Computed values

| compound | symmetry | system | functional | remark | lattice constant a [Å] | mean distance from the doped site to its 8 nearest neighbours [Å] | change in volume per atom [%] |
|---|---|---|---|---|---|---|---|
| ZrCoNiSn | F-43m | Fe substituting for Co, 1 in 8 | r2SCAN | doubtful: the cells may be in different spin or electronic states, so their differences needn't come from the stated change | 6.297 | 2.719 | 2.732 |